formula	space group	system	theory	theoretical band-gap energy [eV]
SnReSe₄	P3m1, trigonal	using the SnReS₄ cell parameters	rev-vdW-DF2	0.00